Calculated properties

Crystal; Symmetry; System; Theory; Remark; Result
Heusler SnCuRh2; Fm-3m; dilute-limit Mn incorporation; DFT (r2SCAN); "it replaces Cu; with a chemical potential of -0.35 eV for the replaced atom"; ΔH_sol (elemental solute reference) -1.33 eV
tetragonal double perovskite GaSr2SbO6; -; Sb-site Si; hybrid DFT (HSE06); -; "charge-state transition level (0/-1) referenced to the VBM 1.10 eV; charge-state transition level (0/-1) under the CBM 2.13 eV"
I-copper tungsten sulfide; -; Cu-site Co; r²SCAN+rVV10 with HSE06 band edges; further charges may be stable; "charge-state transition level (+1/0) referenced to the VBM 0.41 eV; charge-state transition level (+1/0) under the CBM 1.92 eV; charge-state transition level (0/-1) referenced to the VBM 2.02 eV; charge-state transition level (0/-1) under the CBM 0.31 eV"
cubic sodium tetraselenophosphate(100) surface; -; terminated by 2 Se over Na3P, from the bulk band edges; DFT (r2SCAN); -; ionization energy 5.6 eV
Zn5PdY6(011) surface; Immm; terminated by a half-occupied layer of Pd over Y; DFT (r2SCAN); -; work function φ 3.2 eV
Fe0.75Al0.25BO3; R-3c; random alloy; r²SCAN+U; -; "mixing energy 6.8 meV atom⁻¹; interaction parameter Ω 0.182 eV per shared site; net spin magnetic moment per atom 0.00 μ_B/atom; ρ_calc 4.08 g/cm3; relative volume of mixing ΔV_mix/V_Vegard 0.1 %"
ThPS; P4/nmm; (100) surface, ending in ThPS over ThPS; DFT (r2SCAN); -; γ_surf 1.1 J/m²
cubic ZnIn2S4; Fd-3m; Li on Zn's site; hybrid DFT (HSE06); -; "charge-state transition level (+3/-1) referenced to the VBM 0.61 eV; charge-state transition level (+3/-1) under the CBM 1.75 eV"
Cu2S (dicopper sulfide); P43212; Cu self-interstitial; hybrid DFT (HSE06); -; "charge-state transition level (+1/0) referenced to the VBM 1.72 eV; charge-state transition level (+1/0) under the CBM 0.02 eV"
NiO (nickelous oxide); Fm-3m; (100) surface, terminated by NiO over NiO; r²SCAN+U; -; "displacement of surface oxygen atoms away from the middle of the slab -0.01 Å; displacement of surface nickel atoms away from the middle of the slab -0.03 Å"
Ni4MgLa(110) surface; F-43m; terminated by a half-occupied layer of Ni over LaMgNi2; DFT (r2SCAN); -; work function φ 3.6 eV
BaB2Se4; Cc; Se-site Br, on the 4a site, fractional coordinates 0.1, 0.22, 0.53; r²SCAN+rVV10 with HSE06 band edges; -; "charge-state transition level (+1/0) referenced to the VBM 2.17 eV; charge-state transition level (+1/0) under the CBM 0.76 eV; charge-state transition level (0/-1) referenced to the VBM 2.75 eV; charge-state transition level (0/-1) under the CBM 0.17 eV"
Y4GeO8; Pnma; H in an interstitial position; hybrid DFT (HSE06); -; "charge-state transition level (+1/-1) referenced to the VBM 3.13 eV; charge-state transition level (+1/-1) under the CBM 1.88 eV"
ThCl4; I41/amd; O on Cl's site; r²SCAN+rVV10 with HSE06 band edges; -; "charge-state transition level (+1/-1) referenced to the VBM 0.97 eV; charge-state transition level (+1/-1) under the CBM 4.34 eV"
Hg0.257Zn0.743Se; F-43m; substitutionally disordered alloy; r²SCAN+rVV10; -; volume 24 Å^3/atom
Ta2Bi4O11; P-1; Ta-on-Bi antisite, atomic position 2i: 0.25, 0.87, 0.02; r²SCAN with HSE06 band edges; further charges may be stable; "unpaired-spin count for q = +2 0.00; unpaired-spin count for q = +1 1; unpaired-spin count for q = 0 0.00"
Be12Nb(110) surface; I4/mmm; terminated by 2 Be over 2 Be and NbBe2; DFT (r2SCAN); -; work function φ 4.7 eV
CsYP2O7 (cesium yttrium diphosphate); P21/c; (001) surface, terminated by O over O and Cs, from the bulk band edges; DFT (r2SCAN); -; conduction band minimum below the vacuum level 1.4 eV
anatase (titanium(IV) oxide); -; O-site N complexed with an O vacancy; hybrid DFT (HSE06); "N_O–v_O(+7) may not be converged; a level of N_O–v_O may be missing"; E_b (positive = bound) for (N_O-V_O) (q = +7) from N_O (q = +5) + V_O (q = +2) -0.35 eV
cadmium metagermanate ilmenite; -; interchange of one Cd atom and one Ge atom, charge: 0; DFT (r2SCAN); -; antisite pair formation energy (nearby sites) 3.05 eV
Pd4S0.75Se0.25; P-421c; substitutionally disordered alloy; DFT (r2SCAN); -; "mixing energy 1.9 meV atom⁻¹; interaction parameter Ω 0.050 eV per shared site; ρ_calc 10.31 g/cm3; relative volume of mixing ΔV_mix/V_Vegard 0.0 %"
Zr4O(10-11) surface; R-3; terminated by Zr over Zr, Zr, O, Zr, Zr, Zr and O; DFT (r2SCAN); -; displacement of surface zirconium atoms away from the middle of the slab -0.23 Å
Sr4Se3S; R-3m; Sr-site La, 6c lattice site at (0, 0, 0.38) in reduced coordinates; r²SCAN+rVV10 with HSE06 band edges; further charges may be stable; "unpaired-spin count for q = +1 0.00; unpaired-spin count for q = 0 1"
In0.978B0.022As; F-43m; substitutionally disordered alloy; r²SCAN+rVV10; -; "average In–As bond length 2.63 Å; average B–As bond length 2.17 Å"
La2C2Cl(001) surface; C2/c; terminated by La over C; DFT (r2SCAN); -; work function φ 2.5 eV
VKCs2F6(01-12) surface; R-3m; terminated by F over 2 Cs and, on the other side, terminated by KVF4 over F; r²SCAN+U; -; "surface energy γ̄ (mean of top and bottom surfaces) 0.42 J/m²; empty surface state depth below E_C 0.18 eV; isotropic part of the mean tensile surface stress 0.4 N/m"
wurtzite GaN; P63mc; Mn on Ga's site next to P on N's site; DFT (r2SCAN); -; "charge-state transition level (+2/+1) referenced to the VBM 0.37 eV; charge-state transition level (+1/0) referenced to the VBM 0.99 eV; charge-state transition level (0/-1) referenced to the VBM 2.07 eV"
BiSnSbO6; P-31c; interstitial H, in the growth that favours it most; r²SCAN with HSE06 band edges; -; "defect formation energy of the +1 charge state for E_F at the valence band edge -1.48 eV; defect formation energy of the -1 charge state for E_F at the valence band edge 4.55 eV"
CdTlKTe2; C2/m; -; r²SCAN+rVV10; -; formation energy -0.7 eV atom⁻¹
Ba2IrCuAl4; Amm2; (010) surface, ending in Ba2IrCuAl4 over Ba2IrCuAl4; DFT (r2SCAN); -; isotropic part of the surface stress tensor (positive for tension) 0.7 N/m
HfSiO4; I41/amd; Al on Si's site next to N on O's site; hybrid DFT (HSE06); "Al_Si–N_O(+6) has rearranged away from the named sites; Al_Si–N_O(+6) may not be converged; N_O(+5) may not be converged; the host may rearrange around N_O(+5)"; E_b (positive = bound) for Fermi level at the valence band maximum 4.51 eV
Mg3ZnO4; P-43m; Mg on Zn's site, in the growth that favours it most; r²SCAN with HSE06 band edges; -; formation energy (E_F = E_g/2) 0.26 eV